Simulation summary

* H2O* → OH* + H* on Ru(0001) precovered with 1.3 hfac nm⁻², 1.59 nm² cell, hfac: hexafluoroacetylacetonate: r2SCAN+rVV10//rev-vdW-DF2 (remark: the same calculation in rev-vdW-DF2 missed its lab check on clean surfaces' barriers; the barrier may be too high, as the path starts above the reactants' lowest state; the clean surface's cell may differ in width) transition-state destabilisation relative to the clean surface, both energies referenced to the gas (positive = less stable) -0.02 eV
* the reaction MoH2Cp2* → MoHCp2* + H* on Mo(110) precovered with 1.7 (Cp) per nm², 1.75 nm² cell: rev-vdW-DF2 (remark: this method missed its lab check on clean surfaces' barriers) transition-state destabilisation relative to the clean surface, both energies referenced to the gas (positive = less stable) 0.53 eV
* reaction HCOOH* → HCO* + OH* on Ir(111) precovered with 2.5 Me-amd per nm², 1.61 nm² cell, Me-amd: N,N'-dimethylacetamidinate: RPBE//rev-vdW-DF2 (remark: it binds differently on the clean surface; the clean surface's cell may differ in width) transition-state destabilisation relative to the clean surface, both energies referenced to the gas (positive = less stable) 0.11 eV